Simulation summary

According to rev-vdW-DF2, Zr₂Hf (P6/mmm) (under biaxial strain of -1% in the (0001) plane) has a volume of 22.1 Å³ per atom.

According to DFT-r2SCAN, CuZr₃Hf₂ (P4/mmm) has a resistivity at 300 K of 59.1 μΩ cm.

At the DFT-r2SCAN level, HgPb₄SSe₄ (R3m) shows a mean electron mass of 0.15 electron masses.

At the r2SCAN+SOC level, In₂K₃Br₅ (I4/mmm) shows a volume of 36.2 Å³ per atom.